DFT results

formula, case, functional, remark, Mo 3d5/2 XPS peak position on a Fermi-referenced binding-energy scale calibrated with one measured line [eV], Mo 3d5/2 CLS relative to the substrate component [eV], initial-state component of the Mo 3d5/2 binding energy shift with respect to the substrate line [eV], ΔBE_final(Mo 3d5/2) vs. substrate peak [eV]
bare Mo(110), "surface Mo atom (bonded to 10 Mo, and to O of the adsorbate; 0.1 Å above the adsorbate-free surface's top heavy atom; one of 2 alike) beside intact adsorbed CoCp(CO)2, coverage 0.89 per nm²", r²SCAN ΔSCF on r²SCAN+rVV10 geometries, "its lab check passed, but had no case like this", 227.87, -0.03, 0.12, -0.15